DFT results

When cubic TaRuSb(110)/monoclinic BiSe2(100) is calculated with r2SCAN+rVV10 with HSE06 band edges, the valence offset (film less substrate) is 0.281 eV and the conduction offset (film less substrate) is 0.583 eV.

We ran r2SCAN+rVV10 on a cubic Al(111)/orthorhombic CaH2(100) junction (remark: this method failed a lab check: work of separation) and found that its work of separation is 0.813 J/m².

When a NbSn/a-Al2O3 stack is calculated with r2SCAN with HSE06 band edges (remark: a learned potential made the glass; doubtful), the hole barrier is 3.94 eV.

We ran r2SCAN+rVV10 on a tetragonal MgF2(100)/tetragonal Si3Ge(112) [diamond structure (110)] junction and found that its work of separation is 0.637 J/m², its shortest distance across is 1.73 Å and its interface dipole is -0.812 eV.

When a trigonal BaMg2Sb2(0001)/cubic HfO2(111) junction is calculated with r2SCAN+rVV10, the work of separation is 0.667 J/m², the shortest distance across is 2.00 Å and the interface dipole is 0.490 eV.

We ran r2SCAN+rVV10 on a cubic YNiBi(110)/hexagonal MoTe2(0001) junction and found that its work of separation is 0.705 J/m², its shortest distance across is 2.54 Å and its interface dipole is -0.505 eV.

When the La-terminated X1 oxyorthosilicate-type La2SiO5(010)/Ni(111) interface is calculated with r2SCAN+rVV10, the spacing is 1.54 Å.

We ran r2SCAN+rVV10 on an orthorhombic MoGe2(001)/hexagonal Er(0001) junction and found that its work of separation is 3.84 J/m², its shortest distance across is 2.79 Å and its contact potential is 1.98 eV.